DFT results

PBEsol+U run on NiFeCs₂C₆N₆ [Fm3̄m], neutral Cs vacancy (V_{Cs}), 32-atom cell finished: cell spin magnetic moment = 5.001 μB, largest local magnetic moment (spin contribution) = 1.815 μB
DFT (LDA) run on anatase (titania), substitutional Mg on the Ti site (Mg_{Ti}), 1 in 10 (remark: doubtful: the moment doesn't fit the electron count, so bands are partly filled on this k-mesh) finished: cell spin magnetic moment = 1.468 μB, largest local magnetic moment (spin contribution) = 0.109 μB
DFT-r2SCAN run on chalcopyrite magnesium silicon arsenide [I4̄2d], substitutional Pt on the Si site (Pt_{Si}), 1 in 16 finished: cell spin magnetic moment = 2 μB, largest local magnetic moment (spin contribution) = 0.436 μB
DFT-r2SCAN run on ZnHgMg₂Te₄ [P3m1], neutral Zn vacancy (V_{Zn}), 32-atom cell (remark: doubtful: the moment doesn't fit the electron count, so bands are partly filled on this k-mesh) finished: cell spin magnetic moment = 1.79 μB, largest local magnetic moment (spin contribution) = 0.296 μB
HSEsol run on SnIn₂Te [I4̄2d], neutral antisite In on the Sn sublattice (In_{Sn}), 32-atom cell (remark: doubtful) finished: cell spin magnetic moment = 3 μB
DFT (LDA) run on Na2ZrF6 [P-31m], neutral Na interstitial, 27-atom cell finished: cell spin magnetic moment = 0.988 μB, largest local magnetic moment (spin contribution) = 0.241 μB
DFT-PBEsol run on Co₂Ge₃O₈ [C2/m], substitutional Sb on the Ge site (Sb_{Ge}) (site 2 of 2), 1 in 6 finished: cell spin magnetic moment = 11.03 μB, largest local magnetic moment (spin contribution) = 2.365 μB
DFT-HSE06 run on MnCN2 [R-3m], O substituting for N, 1 in 16 (remark: doubtful) finished: cell spin magnetic moment = 0.000 μB, largest local magnetic moment (spin contribution) = 4.490 μB
DFT-r2SCAN run on AlFeMgO₄ [Imma], neutral antisite Al on the Mg sublattice (Al_{Mg}), 28-atom cell (remark: doubtful) finished: cell spin magnetic moment = 0.002 μB, largest local magnetic moment (spin contribution) = 4.025 μB
DFT-r2SCAN run on thortveitite-type indium germanate, substitutional Re on the In site (Re_{In}), 1 in 6 (remark: doubtful: the moment doesn't fit the electron count, so bands are partly filled on this k-mesh) finished: cell spin magnetic moment = 2.841 μB, largest local magnetic moment (spin contribution) = 1.616 μB
MS1 run on TiSn₂O₄ [P4₂/mbc], substitutional Pd on the Sn site (Pd_{Sn}), 1 in 8 finished: cell spin magnetic moment = 0.000 μB, largest local magnetic moment (spin contribution) = 0.000 μB
DFT-r2SCAN run on Li₂KF₃ [I4/mmm], neutral Li vacancy (V_{Li}), 54-atom cell finished: cell spin magnetic moment = 1 μB, largest local magnetic moment (spin contribution) = 0.127 μB
r²SCAN+rVV10 run on Sn₄Ge₅Si₇ [P3m1], neutral Si vacancy (V_{Si}) (site 2 of 7), 48-atom cell (remark: doubtful: the moment doesn't fit the electron count, so bands are partly filled on this k-mesh) finished: cell spin magnetic moment = 0.667 μB, largest local magnetic moment (spin contribution) = 0.117 μB
rVV10 run on Ga₃In₅Se₄S₄ [P3m1], neutral Ga vacancy (V_{Ga}) (site 2 of 3), 48-atom cell (remark: doubtful: the moment doesn't fit the electron count, so bands are partly filled on this k-mesh) finished: cell spin magnetic moment = 0.625 μB, largest local magnetic moment (spin contribution) = 0.053 μB
HSE06+D3(BJ) run on Fe3GeTe2 [P63/mmc], neutral Te interstitial, 36-atom cell finished: cell spin magnetic moment = 48.56 μB, largest local magnetic moment (spin contribution) = 3.168 μB
optPBE-vdW run on Zn₂CdS₂Te [Imm2], substitutional Cu on the Zn site (Cu_{Zn}), 25% Cu (remark: doubtful) finished: cell spin magnetic moment = 0.104 μB, largest local magnetic moment (spin contribution) = 0.022 μB
r²SCAN+D3(BJ) run on MoSSe [P3m1], substitutional Re on the Mo site (Re_{Mo}) (next to 3 S and 3 Se), 1 in 12 (remark: doubtful) finished: cell spin magnetic moment = 0.907 μB, largest local magnetic moment (spin contribution) = 0.341 μB
DFT-r2SCAN run on FeNaFr₂Cl₆ [Fm3̄m], substitutional Mg on the Fe site (Mg_{Fe}), 1 in 4 finished: cell spin magnetic moment = 14 μB, largest local magnetic moment (spin contribution) = 3.983 μB
DFT (LDA) run on BiMg₂PO₆ [Cmcm], substitutional Si on the Bi site (Si_{Bi}), 1 in 4 finished: cell spin magnetic moment = 1 μB, largest local magnetic moment (spin contribution) = 0.254 μB
DFT-r2SCAN run on alpha-NiK₃O₂, neutral K vacancy (V_{K}) (4-fold site), 24-atom cell finished: cell spin magnetic moment = 5 μB, largest local magnetic moment (spin contribution) = 1.001 μB
r²SCAN+rVV10 run on 6H-silicon carbide, substitutional Cr on the Si site (Cr_{Si}) (site 3 of 3), 1 in 24 finished: cell spin magnetic moment = 2 μB, largest local magnetic moment (spin contribution) = 1.823 μB
r²SCAN+rVV10 run on α-copper(II) orthovanadate [P1̄], substitutional Si on the vanadium site (Si_{V}), 1 in 4 finished: cell spin magnetic moment = 5 μB, largest local magnetic moment (spin contribution) = 0.695 μB
DFT-r2SCAN run on Sn₃Ca₉O₂ [P3̄m1], substitutional In on the Sn site (In_{Sn}) (site 2 of 2), 1 in 6 finished: cell spin magnetic moment = 1 μB, largest local magnetic moment (spin contribution) = 0.086 μB
MS1 run on Rb2PdF3Br [Amm2], neutral Rb vacancy, 28-atom cell finished: cell spin magnetic moment = 1 μB, largest local magnetic moment (spin contribution) = 0.157 μB